First-principles data

HfGeN2 (space group R3m) | r2SCAN+rVV10 | volume: 14.1 Å³ per atom